We ran harmonic transition-state theory on r²SCAN+rVV10//rev-vdW-DF2 on NH₃* + O* → NH₂* + OH* on Rh(111) (9.9 O/nm² precoverage) (lateral cell area: 1.01 nm²) (remark: the same calculation in rev-vdW-DF2 missed its lab check on clean surfaces' barriers; the layer rearranges into a higher form than its reference, and a lower one may exist; the search may have missed a lower arrangement of the layer; the slab's lower magnetic state isn't used) and found that its log10 of the forward rate constant in s⁻¹ (200 °C, per site at unit coverages) is -2.9, its log10 of the forward rate constant in s⁻¹ (300 °C, per site at unit coverages) is -0.1 and its log10 of the forward rate constant in s⁻¹ (400 °C, per site at unit coverages) is 1.8.

When the conversion of adsorbed CH₃OH to adsorbed CH₂OH plus adsorbed hydrogen on Ru(0001) covered beforehand by 1.3 DMBD per nm² (1.59 nm² cell, dmbd: 2,3-dimethylbutadiene) is calculated with harmonic transition-state theory on r²SCAN+rVV10//rev-vdW-DF2 (remark: the same calculation in rev-vdW-DF2 missed its lab check on clean surfaces' barriers), the log10 of the forward rate constant in s⁻¹ (200 °C) is 6.4, the log10 of the forward rate constant in s⁻¹ (300 °C) is 7.3, the log10 of the forward rate constant in s⁻¹ (400 °C) is 8.1 and the log10 of the backward rate constant in s⁻¹ (300 °C, per site at unit coverages) is 5.1.

We ran harmonic transition-state theory on RPBE//rev-vdW-DF2 on SiH₄(ads) → SiH₃(ads) + H(ads) on iPr-dad-precovered (0.6 nm⁻²) Co/Si-terminated CoSi(100) (1.56 nm² cell, iPr-dad: 1,4-diisopropyl-1,4-diazabutadiene) (remark: an adsorbed state may be short-lived; the saddle has no imaginary mode on a rigid slab; the saddle is mainly another motion than the bond's breaking) and found that its log10 of the forward rate constant in s⁻¹ (200 °C) is 10.5, its log10 of the forward rate constant in s⁻¹ (300 °C) is 10.8 and its log10 of the forward rate constant in s⁻¹ (400 °C) is 11.0.

We ran harmonic transition-state theory on RPBE//rev-vdW-DF2 on the reaction Hf(NH3)CpCl* → HfCpCl* + NH3* on Hf/N-terminated HfN(100) and found that its log10 of the forward rate constant in s⁻¹ (200 °C) is 10.2, its log10 of the forward rate constant in s⁻¹ (300 °C) is 10.6, its log10 of the forward rate constant in s⁻¹ (400 °C) is 11.0 and its log10 of the backward rate constant in s⁻¹ (300 °C, per site at unit coverages) is 3.6.

When the reaction Ni(cyclo[CCHCHCHCH])(CH2CHCH2)* → Ni(CH2CHCH2)* + cyclo[CCHCHCHCH]* on Ni/Si-terminated NiSi(010) (axes b < a < c) is calculated with harmonic transition-state theory on optB88-vdW//rev-vdW-DF2 (remark: the same calculation in rev-vdW-DF2 missed its lab check on barriers; an adsorbate's ring lies on the surface, and has nearly left its metal), the log10 of the forward rate constant in s⁻¹ (200 °C) is 9.5, the log10 of the forward rate constant in s⁻¹ (300 °C) is 10.1 and the log10 of the forward rate constant in s⁻¹ (400 °C) is 10.5.

We ran harmonic transition-state theory on optB88-vdW//rev-vdW-DF2 on the reaction CHN(CH)CH2CH2N* → CHN(CH)CH2CHN* + H* on Co/Si-terminated CoSi2(110) (remark: the same calculation in rev-vdW-DF2 missed its lab check on barriers) and found that its log10 of the forward rate constant in s⁻¹ (200 °C) is -1.7, its log10 of the forward rate constant in s⁻¹ (300 °C) is 0.9, its log10 of the forward rate constant in s⁻¹ (400 °C) is 2.7 and its log10 of the backward rate constant in s⁻¹ (300 °C, per site at unit coverages) is 8.6.

We ran harmonic transition-state theory on optB88-vdW//rev-vdW-DF2 on the reaction Ni(acac)* → Ni(CH3C(O)CHC(CH2)O)* + H* on Si-terminated NiSi2(111) (acac: acetylacetonate) (remark: the same calculation in rev-vdW-DF2 missed its lab check on barriers; the barrier may be too low, as DFT didn't follow the whole path) and found that its log10 of the forward rate constant in s⁻¹ (200 °C) is 5.4, its log10 of the forward rate constant in s⁻¹ (300 °C) is 6.8, its log10 of the forward rate constant in s⁻¹ (400 °C) is 7.7 and its log10 of the backward rate constant in s⁻¹ (300 °C, per site at unit coverages) is 5.6.

When the reaction Ni(acac)* + H* → Ni* + Hacac* on Al-terminated NiAl(100) (Hacac: acetylacetone (enol), acac: acetylacetonate) is calculated with harmonic transition-state theory on optB88-vdW//rev-vdW-DF2 (remark: the same calculation in rev-vdW-DF2 missed its lab check on barriers; the saddle is only one stage's, and another may be higher; DFT didn't follow the whole path; an earlier saddle may be higher), the log10 of the forward rate constant in s⁻¹ (200 °C, per site at unit coverages) is -7.3, the log10 of the forward rate constant in s⁻¹ (300 °C, per site at unit coverages) is -3.8, the log10 of the forward rate constant in s⁻¹ (400 °C, per site at unit coverages) is -1.4 and the log10 of the backward rate constant in s⁻¹ (300 °C, per site at unit coverages) is 2.1.

When the reaction CO* → C* + O* on Mo(110) precovered with 6.2 Br per nm² (1.12 nm² cell) is calculated with harmonic transition-state theory on RPBE//rev-vdW-DF2 (remark: the barrier may be too high, as the path starts above the reactants' lowest state), the log10 of the forward rate constant in s⁻¹ (200 °C) is -2.8, the log10 of the forward rate constant in s⁻¹ (300 °C) is -0.2, the log10 of the forward rate constant in s⁻¹ (400 °C) is 1.6 and the log10 of the backward rate constant in s⁻¹ (300 °C, per site at unit coverages) is -8.9.

We ran harmonic transition-state theory on rev-vdW-DF2 on the surface reaction ZrCpCl3* + AlH₃* → ZrCpCl2* + AlH₃Cl* on the Al-terminated (110) surface of D0_23 ZrAl₃ (remark: this method missed its lab check on barriers; the saddle is mainly another motion than the bond's breaking; further bonds break past the saddle) and found that its log10 of the forward rate constant in s⁻¹ (200 °C, per site at unit coverages) is 7.4, its log10 of the forward rate constant in s⁻¹ (300 °C, per site at unit coverages) is 8.3, its log10 of the forward rate constant in s⁻¹ (400 °C, per site at unit coverages) is 8.9 and its log10 of the backward rate constant in s⁻¹ (300 °C, per site at unit coverages) is 6.9.

We ran harmonic transition-state theory on rev-vdW-DF2 on the reaction PH3* → PH2* + H* on Al/Ru-terminated RuAl(110) (remark: this method missed its lab check on barriers; the saddle is mainly another motion than the bond's breaking) and found that its log10 of the forward rate constant in s⁻¹ (200 °C) is 11.2, its log10 of the forward rate constant in s⁻¹ (300 °C) is 11.3, its log10 of the forward rate constant in s⁻¹ (400 °C) is 11.4, its log10 of the backward rate constant in s⁻¹ (300 °C, per site at unit coverages) is 3.1 and its log10 of the reaction probability per collision from the gas (300 °C) is 0.0.

We ran harmonic transition-state theory on RPBE//rev-vdW-DF2 on the reaction Al(CH3)2Cl* → Al(CH3)2* + Cl* on Al/Sc-terminated Al3Sc(111) precovered with 2.5 (MeCp) per nm² (lateral cell area: 2.03 nm²) (remark: the surface itself rearranges; the layer rearranges into a higher form than its reference, and a lower one may exist; may include a further rebuilding of the surface; may be too fast, as any rise to the separated fragments isn't counted; the reactant is unbound in this method, so this means little) and found that its log10 of the forward rate constant in s⁻¹ (200 °C) is 8.8, its log10 of the forward rate constant in s⁻¹ (300 °C) is 9.4 and its log10 of the forward rate constant in s⁻¹ (400 °C) is 9.8.